First-principles data

orthorhombic Nb₂Pd₂Pt (Immm) by DFT (r2SCAN) → ρλ along the worst axis 18.8 ×10⁻¹⁶ Ω m²